First-principles data

Compound, Symmetry, Case, observed, Theory, Remark, Static dielectric constant
HfSnO4, Pmn21, -, -, DFT (r2SCAN), -, 22.2
ZnC4H4O4, C2, -, -, DFT-PBEsol, -, 3.9
CsLiHgSe2, "I-4m2, no. 119", -, -, DFT-PBEsol, doubtful, 13.8
orthorhombic perovskite potassium niobate, -, (010) plane strained biaxially by -0.8%, "unstrained KNbO3 (Amm2): static permittivity = 700 (293 K, approximate value)", DFT-PBEsol, -, 85.4